According to LC-ωPBE-D3(BJ)/SMD//B3LYP-D4, the NH3-assisted aqueous hydrolysis of the Si-Si bond of Si(OH)F-Si on a cage edge, in a ten-atom silicon cluster model capped with H mimicking a (100) face (3 additional explicit water molecules, 1 M etchant, associative mechanism) (remark: this method missed its lab check) has a Gibbs energy ΔG of the post-reactive complex relative to the reactants at infinite separation (25 °C) of -77.1 kJ/mol.
According to ωB97X-D3(BJ), gaseous W(CO)5(py)⁻ (doublet, anion of: pentacarbonyl(pyridine)tungsten) has a shortest central atom–ligand distance d(W–C) of 1.979 Å, a max. central atom-ligand distance d(W-C) of 2.054 Å, a d(W–N) of 2.223 Å, a C-W-C bond angle (min.) of 88 degrees, a largest C–W–C bond angle of 177 degrees and a minimum bond angle θ(C–W–N) of 91 degrees.
At the PBEsol on r2SCAN+rVV10 geometries level, a free-standing HfO2 slab (parent phase: monoclinic P21/c, orientation: (-111), cation layers: 6) (each face with 2 H2O taken up, 2 Gd-for-Hf substitution plus 1 O vacancy per 44 Å² cell, subsurface dopants in the second cation layer) (remark: not checked against measurements; sensitive to the arrangement of H) shows a doping-induced change in the vacuum level difference (dopant-side surface minus opposite surface) of -0.36 eV.
At the r2SCAN+rVV10 level, the reaction Sn-O + NH3 → Sn-NH2 + H-O of one molecule with one Sn-O bond in amorphous SnO2 network (attack at the Sn of one SnO5 unit, 2.06 Å bond taken as typical, leaving O shared by 3 Sn at 119° and 131° to this bond) (remark: a learned potential made the glass) shows a computed band gap at Γ of the host cell before the molecule is added of 1.21 eV, a computed cell bandgap at the Γ point with the molecule adjacent, prior to reaction of 1.24 eV, a computed transition-state band gap at Γ of 0.77 eV and a computed zone-centre energy gap of the cell at the product geometry of 1.09 eV.
According to optB88-vdW//rev-vdW-DF2, the reaction Al(CH3CH(CH2)CH3)3I* → Al(CH3CH(CH2)CH3)2I* + CH3CH(CH2)CH3* on Al/Cu-terminated η2-CuAl(001) (axes b < c < a) (remark: this method puts whole depositions too far uphill) has a reaction energy E_rxn, non-interacting separate adsorbates of -0.81 eV.
At the rev-vdW-DF2 level, an ordered monolayer of the carboxylic acid C13H26O2 (R-COOH → RCOO* + H*, R = dodecyl, H* on a surface anion) on bare tetragonal SrTiO3(001), SrO-ended (remark: not checked against measurements; a small difference, which magnifies errors; at one density or more, includes a rearrangement of the surface) shows an incremental reaction energy per added molecule (3.30 → 4.95 nm⁻², negative if exothermic) of -2.4 eV.
At the r2SCAN+rVV10 level, rutile TiO2 codoped with 1 La_Ti and 1 Cl_O per 16 f.u. (lowest-energy arrangement identified, zero stress, space group Cm (No. 8)) (remark: not checked against measurements; the rutile cell can't hold a distortion that may lower it; its symmetry isn't settled) shows an average length of the bonds to titanium of 1.931 Å, a length of the shortest bond to any titanium atom of 1.773 Å, an effective number of nearest neighbors around Ti of 5.2, a largest titanium shift from the ideal position of 0.56 Å, an average length of the bonds to lanthanum of 2.327 Å and a length of the shortest bond to any lanthanum atom of 2.268 Å.
According to r2SCAN+rVV10, Co_2 adsorbed on Cl-covered α-cristobalite SiO2(101) (4.9 Cl/nm²) (lowest-energy structure lying parallel to the surface) (remark: the flat form may be barely stable, or a saddle) has a r_min(Co-Co) within the cluster of 2.20 Å, a distance to the nearest surface Cl atom of 2.39 Å, a net Bader charge of the cluster of 0.12 e, a sum of the Hirshfeld spin moments of the cluster atoms of 4.0 Bohr magnetons and a metal–support adhesion energy of the whole cluster, with the free cluster held in its adsorbed shape (positive if bound) of 0.83 eV.
At the PW6B95-D3(BJ)//ωB97X-D3(BJ) level, the gas-phase protolysis Ti(CH3)2Cp2 + HCl → Ti(CH3)2CpCl + CpH (remark: the same calculation in ωB97M-V missed its lab check on transition metals' reaction enthalpies) shows a ΔH of reaction at 298 K of -12.1 kJ/mol.
According to r2SCAN, hexagonal SiC (4H, P6₃mc) containing 7.6×10²⁰ Se atoms/cm³ in place of 1.56% of the C atoms (supercell with periodic neutral dopants, hexagonal site, 4 nearest-neighbour Si, lattice vectors of the undoped host (r2SCAN), site symmetry m, scalar-relativistic (no SOC)) (remark: not checked against measurements; another form is close in energy, and other methods may prefer it; one dopant per cell can't show mixed charge states) has a number of free carriers each dopant contributes to the host bands of 0.00.
According to B3LYP-D4/C-PCM with no outer waters, the MoO3(C6H5O)(OH)²⁻ ion in water solution (distorted trigonal bipyramidal, singlet, ligand bound by 1 phenolic O; ligand, in any protonation state: phenolate) has an O-H bond distance (most positive H) of 0.972 Å, a zero-point energy (ZPE) of 303.7 kJ/mol and a CN of Mo of 5.
According to r2SCAN+rVV10, the reaction CH3* + H* → CH4(g) (recombinative desorption) at two top atoms that face each other across a trough (Ge-CH3 and Sn-H) on otherwise hydrogen-covered germanium (110) surface (lateral cell area of 1.36 nm²) (remark: this method missed its lab check on barriers) has an activation energy from the start of the reaction path of 2.12 eV and a reverse barrier height with respect to the products in their adsorbed state of 1.29 eV.
At the ωB97X-D3(BJ) level, the gas-phase abstraction Nb(CH3)3Cl2 + OH → Nb(CH2)(CH3)2Cl2 + H2O shows an O–H internuclear separation for the new bond in the second-listed product of 0.96 Å, a Mayer bond order (MBO) of the newly formed O–H bond in the second product of 1.00 and a Hirshfeld atomic charge of O in the second reaction product of -0.33 e.
According to r2SCAN, an O atom (bonded to 3 Ga; 2.43 Å from the defect) at interstitial H (charge +1; as a hydroxyl; nearest metals Ga at 2.4 Å, Ga at 2.4 Å, Ga at 2.8 Å, Ga at 3.0 Å and Ga at 3.1 Å) in a-Ga-Zn-O (cation ratio Ga:Zn = 5:1) (remark: not checked against measurements; a learned potential made the glass; without the cell's charged background, about 0.2 eV higher per unit of positive charge; with the core hole its sign may differ) has an initial-state oxygen 1s core-electron binding energy minus its mean value in the film without defects of -0.11 eV and a defect-induced initial-state shift in the O 1s binding energy of the same atom of 0.19 eV.
At the r2SCAN molecular dynamics level, one impact of a neutral 5 eV O atom on clean TiN(100) (perpendicular incidence, aimed at a spot 0.1 Å from the uppermost Ti, trajectory missing an Ti at 0.2 Å depth by 0.10 Å and an N at 2.2 Å depth by 0.10 Å, substrate temperature 0 K, depths below the highest host atom, negative above it) (remark: one trajectory, not a mean) shows a depth of the projectile at t = 43.3 fs of -2.61 Å.
At the PBEsol on rescaled r2SCAN geometries level, the V_N–Cl complex in Ti2AlN (P6_3/mmc) (remark: not checked against measurements) shows a log10 of the vacancy-to-host-atom ratio at which half of the chlorine is trapped at 100 °C of -34.4, a log10 of the vacancy-to-host-atom ratio at which half of the chlorine is trapped at 400 °C of -19.2 and a log10 of the vacancy-to-host-atom ratio at which half of the chlorine is trapped at 800 °C of -12.1.
At the r2SCAN+rVV10//rev-vdW-DF2 level, the elementary step CHCOH* + * → CHCO* + H* on Rh(100) (remark: the same calculation in rev-vdW-DF2 missed its lab check) shows an E_a from the adsorbed reactant of 1.12 eV and an apparent activation barrier, referenced to the gas-phase reactant of -3.24 eV.
At the HSE06 on r2SCAN geometries level, manganese interstitial in hydrogenated SiCN glass, 39 at.% hydrogen (charge: 0, configurational average over supercells) (remark: not checked against measurements; the glass is a bond-switching model; a lower path may be missing) shows a migration barrier over 10 Å from the lowest-energy site of 2.84 eV.
According to r2SCAN, an O atom (bonded to 3 In; 2.78 Å from the defect) at an O vacancy holding two H (charge +2; as one H on metal and a hydroxyl; the missing O was bonded to 2 In and 1 Ga; nearest metals Ga at 1.9 Å, In at 2.2 Å, In at 2.2 Å, In at 3.4 Å and In at 3.7 Å) in amorphous In-Ga oxide (In:Ga = 2:1) (remark: not checked against measurements; a learned potential made the glass; without the cell's charged background, about 0.2 eV higher per unit of positive charge; with the core hole its sign may differ) has an initial-state oxygen 1s core-electron binding energy minus its mean value in the film without defects of -0.02 eV and a defect-induced initial-state shift in the O 1s binding energy of the same atom of 0.22 eV.
At the harmonic transition-state theory on RPBE//rev-vdW-DF2 level, the reaction RhCl(CO)2* → Rh(CO)2* + Cl* on Al/Rh-terminated RhAl(110) precovered with 5.9 CH3 per nm² (1.01 nm² cell) (remark: it may split as it lands; no saddle, as the path falls straight to the products; may be too fast, as any rise to the separated fragments isn't counted) shows a log10 of the forward rate constant in s⁻¹ at 200 °C of 12.7, a log10 of the forward rate constant in s⁻¹ at 300 °C of 12.7 and a log10 of the forward rate constant in s⁻¹ at 400 °C of 12.7.
According to rev-vdW-DF2, solid C7H16BN (SMILES [BH3-][N+]12CCC(CC1)CC2) (molecular P213 phase with a 4-formula-unit primitive cell) (remark: this method missed its lab check on differences between like compounds; this functional's sublimation energies depend on the pseudopotentials) has a ΔE_sub (static, no vibrations) of 96.8 kJ/mol, a ΔH_sub(298 K) of 91.6 kJ/mol, a negative of the intermolecular lattice energy of 98.6 kJ/mol and an energy of the gas-phase optimised molecule relative to the isolated molecule in its crystal conformation of -1.7 kJ/mol.
At the RPBE//r2SCAN+rVV10 level, the etch step *Al + *OH + HF(g) → *Al-F + H2O(g) (HF turning OH into H2O; once the site has reacted with 1 HF) on bare α-Al2O3(1-102) (1.22 nm² cell) (remark: not checked against measurements; a better way to the gas may need less) shows an E_des of the gaseous product of 1.33 eV.
At the LDA level, a ZrSSe (Se-Zr-S from the bottom) on ZrSe2 bilayer with the ZrSe2 layer on AbC and the ZrSSe layer on BcA sites (stacking listed bottom to top, anions in uppercase, layers strained to a common in-plane lattice constant) (remark: not checked against measurements; rough, as the gap is nearly or fully closed) shows a valence-band maximum (VBM) vs. vacuum above the slab of -5.527 eV and a conduction band minimum relative to the top vacuum level of -5.478 eV.
According to PBEsol ΔSCF on r2SCAN+rVV10 geometries, a surface Si atom (bonded to H and 2 Si, and to O of the adsorbate; 0.2 Å above the adsorbate-free surface's top heavy atom; one of 2 alike) beside reacted N2O (split into N2 (with no bond to the surface) and O (on Si)) on H-terminated Si(110) (one H per top-layer Si atom) (adsorbed at a surface density of 0.80 × 10¹⁴ per cm²) (remark: other products may be lower) has an E_B(Si 2p3/2) (adsorbate-free surface E_vac = 0, calibrated to one experimental line) of 104.92 eV and a Si 2p3/2 binding energy shift relative to the substrate peak of 0.89 eV.
According to rev-vdW-DF2, the band of the antisymmetric C-H stretch of CH3 bonded to three Ru (2 modes per cell) at the reacting site after the step SiMe3* → SiMe2* + Me* (earlier: SiMe3(NMe2) dissociates at its bond to NMe2) on bare Ru(0001) (1.0 nm² cell) (remark: the product may have lower forms) has an avg. bond length (stretching bonds) of 1.124 Å.
According to r2SCAN, a Ga atom (bonded to 5 O; to 4 O without the defect; 3.23 Å from the defect) at an O vacancy (charge +2; the missing O was bonded to 2 In and 2 Ga; nearest metals Ga at 1.7 Å, Ga at 2.2 Å, In at 2.5 Å, In at 2.9 Å and Ga at 3.1 Å) in a-In-Ga-O (cation ratio In:Ga = 1:5) (remark: not checked against measurements; a learned potential made the glass; includes a lasting rearrangement of the glass; without the cell's charged background, about 0.2 eV higher per unit of positive charge; with the core hole its sign may differ) has an initial-state gallium 1s core-electron binding energy minus its mean value in the film without defects of 0.25 eV and a defect-induced initial-state shift in the Ga 1s binding energy of the same atom of -0.01 eV.
At the HSE06 level, a Ge–Si defect pair (Ge_Si–Si_C) in 4H-SiC (P6_3mc) (hk configuration, Si(h) and C(k) sites, total magnetic moment 1 μ_B for q = +1 and 0 μ_B for q = 0) (remark: the same atoms are lower as another defect) shows a charge-state transition level (0/+) referenced to the VBM of 0.30 eV and a charge-state transition level (0/+) under the CBM of 2.84 eV.
According to LAK on r2SCAN geometries, an O atom (bonded to 2 Ga and 1 Zn; 3.15 Å from the defect) at an O vacancy holding two H (charge +2; as one H on metal and a hydroxyl; the missing O was bonded to 2 Ga and 2 Zn; nearest metals Ga at 1.7 Å, Ga at 2.3 Å, Zn at 2.4 Å, Zn at 2.5 Å and Ga at 3.5 Å) in amorphous Ga-Zn oxide (Ga:Zn = 2:1) (remark: such values missed their lab check; a learned potential made the glass) has a C_Q(¹⁷O) of 4.47 MHz.
At the RPBE//r2SCAN+rVV10 level, F adsorbed on clean HfN(100), coverage 2.5 nm⁻² (A = 0.81 nm² per surface cell) shows a surface work function of 3.54 eV and a Φ(modified) − Φ(unmodified) of 1.32 eV.
According to r2SCAN, an In atom (bonded to 6 O; 2.96 Å from the defect) at interstitial H (charge -1; as a hydroxyl; nearest metals Ga at 2.3 Å, Zn at 2.6 Å, In at 2.7 Å, Ga at 2.8 Å and In at 2.8 Å) in amorphous In-Ga-Zn-O (In:Ga:Zn = 3:1:2) (remark: such values missed their lab check, which had only other elements; a learned potential made the glass; it may ionize in a larger cell; metals trap two of the electrons, and in HSE06 such forms are almost never as stable as charge +1) has a quadrupole coupling constant C_Q of ¹¹⁵In of -122 MHz and a η (EFG) of 0.70.
According to HSE06, interstitial O near the interface of SiO2 on Si0.5Ge0.5(001) strained to Si (1.0 Å into the Si0.5Ge0.5 from interface 2, bonded to 2 Si at charge 0) (remark: one site in one model) has a net spin polarization N↑ − N↓ in charge state 0 of 0.00 Bohr magnetons, a shortest bond length of the O atom, to Si, charge state 0 of 1.599 Å and an intrinsic atomic orbital (IAO) partial charge of O in charge state 0 of -0.92 e.
According to LAK on r2SCAN geometries, an O atom (bonded to 3 In and 1 Zn; 3.71 Å from the defect) at interstitial H (charge +1; as a hydroxyl; nearest metals Zn at 2.4 Å, Zn at 2.4 Å, Zn at 2.5 Å, Zn at 2.6 Å and In at 2.8 Å) in a-In-Zn-O (cation ratio In:Zn = 1:2) (remark: such values missed their lab check; a learned potential made the glass) has a C_Q(¹⁷O) of -2.02 MHz.